{"compound": "TaNi", "space_group": "P4/nmm", "method": "WC", "density of states N(E) averaged over approximately E_F ± 0.2 eV [states/eV per atom]": 0.546, "mean magnitude of the group velocity on the Fermi surface [10⁵ m/s]": 4.322}